First-principles data

C (Fd-3m), O on C's site next to a vacancy of C, in its lowest form at each charge by DD-r2SCAN => lowest eigenvalue of the elastic dipole tensor in charge state +1, with the Fermi level at the VBM (positive for lattice expansion) -4.9 eV, middle eigenvalue of the elastic dipole tensor, charge state +1, EF at the valence band maximum (positive for lattice expansion) 3.9 eV, maximum eigenvalue of the elastic dipole tensor Pij for q = +1 and EF = E_VBM (positive = expansive) 9.5 eV
monoclinic HfO2 (P21/c), Ti on Hf's site next to interstitial N, charge 0, spin 1/2, about C1 symmetry, nucleus: N with 1 O at 1.32 Å, 1 Ti at 2.04 Å and 2 Hf at 2.24 to 2.45 Å, part of the defect and with the most spin by PBEsol on HSE06 geometries (remark: this charge is never the stable one) => isotropic hyperfine parameter A_iso of ¹⁴N 9.66 MHz, nitrogen-14 anisotropic hyperfine parameter (A∥ − a)/2 25.0 MHz, ¹⁴N nuclear quadrupole coupling constant -3.95 MHz, N↑ − N↓ in the atom's Voronoi cell 0.490 electrons
the reaction Mo(PhEt)2(g) → Mo(s) + 2 PhEt(g), PhEt: ethylbenzene by ωB97M(2) with measured sublimation enthalpies (remark: the same calculation in ωB97M-V missed its lab check) => reaction enthalpy at 298 K -1.09 eV
zircon (ZrSiO4), H-vacancy pair (H_i–Vac_O), charge -2, spin 1/2, about C1 symmetry, nucleus: Zr with 1 H at 2.02 Å and 7 O at 2.11 to 2.33 Å, 3.15 Å from the atom with the most spin by HSE06 => N↑ − N↓ in the atom's Voronoi cell 0.195 electrons, s-projected spin magnetization within the atom's PAW sphere 0.020 electrons, spin-up minus spin-down p occupation in the atom's PAW sphere 0.003 electrons, d contribution to the site's PAW-sphere spin magnetisation 0.137 electrons, f-projected spin magnetization within the atom's PAW sphere 0.001 electrons
adsorbate-free MgO(100), ordered monolayer of the thiol C4H10S (R-SH → RS* + H*, R = butyl, H* on a surface anion), packing density 3.25 molecules/nm², 2 per supercell by rev-vdW-DF2 (remark: not checked against measurements; protons moved, so the layer isn't quite the equation's product) => reaction energy per molecule relative to the uncoated surface and gas-phase molecules (negative = favorable) -0.79 eV, reaction energy per unit area relative to the uncoated surface and gas-phase molecules (negative = favorable) -2.6 eV/nm²
otherwise H-covered InN(0001)-2×2 with N adatoms, reaction C2H5* + H* → C2H6(g) (recombinative desorption) at an adatom and the nearest rest atom (N-C2H5 and In-H), 1.30 nm² cell by r2SCAN+rVV10 => ZPVE correction to the activation barrier -0.11 eV
zirconium(III) nitride (ZrN) (Fm-3m), Os on the Zr site, chemical-potential range limited by precipitation of the pure elements or by vacancies forming spontaneously, without other compounds as competing phases by PBEsol on r2SCAN geometries (remark: not checked against measurements) => Os impurity formation energy in the Zr-rich limit, referenced to bulk Os 5.66 eV, Os impurity formation energy in the N-rich limit, referenced to bulk Os 2.69 eV
diamond cubic Si (Fd-3m), Ge on Si's site next to interstitial Cu, charge 0, spin 1/2, about C2v symmetry, nucleus: Si with 4 Si at 2.36 to 2.39 Å and 1 Cu at 2.71 Å, 2.71 Å from the atom with the most spin by DD-PBE0 on HSE06 geometries (remark: probably depends on the cell's size) => N↑ − N↓ in the atom's Voronoi cell 0.012 electrons
amorphous form of In2O3, In atom (bonded to 5 O at 2.03 to 2.17 Å), no defects, quench #5 by r2SCAN (remark: such values missed their lab check, which had only other elements; a learned potential made the glass) => ¹¹⁵In NQCC (C_Q) 149 MHz, asymmetry parameter of the nuclear quadrupole interaction 0.23
monoclinic-phase ZrO2 (-111), bare prior to replacing O with 2 Cl (5.3 per square nanometre), recoil ejection of ZrCl3 from the surface, whole ZrCl3 group kicked along the outward surface normal, 3 Zr–Cl bonds to the surface, group's Zr atom 1.59 Å below the topmost atom, 1.33 nm² cell, 0 K by r2SCAN => mean length of its Zr-Cl bonds to the surface before the kick 2.69 angstrom, mean Zr–Cl bond distance within the group prior to the kick 2.34 angstrom, total QTAIM charge of the group prior to recoil 0.63 e, q(Zr) of the kicked atom (Bader partitioning, before recoil) 2.38 e, mean Bader charge on the bonded Cl neighbors before the kick -0.68 e
amorphous Ga-Zn-O with Ga:Zn = 1:5, Zn atom (bonded to 4 O; 2.86 Å from the defect) at interstitial H (charge +1; as a hydroxyl; nearest metals Zn at 2.3 Å, Zn at 2.3 Å, Zn at 2.4 Å, Zn at 2.6 Å and Zn at 2.9 Å) by r2SCAN (remark: such values missed their lab check; a learned potential made the glass) => C_Q(⁶⁷Zn) -15.1 MHz, asymmetry parameter of the nuclear quadrupole interaction 0.30
rutile TiO2 (P42/mnm), Al on Ti's site next to Ga on Ti's site, charge -2 by r2SCAN => average Bader charge of 2 O atoms 1.3 Å from the defect center -1.29 e, average Bader charge of 2 O atoms 2.4 Å from the defect center -1.25 e, average Bader charge of 2 O atoms 2.5 Å from the defect center -1.18 e, average Bader charge of 2 Ti atoms 3.1 Å from the defect center 2.33 e, q_Bader(O) at 3.2 Å from the defect centre (mean of 2 atoms, lower-valued of 2 distinct sets there) -1.28 e, 2-atom average QTAIM charge for the higher-valued of 2 kinds of O site 3.2 Å from the defect centre -1.19 e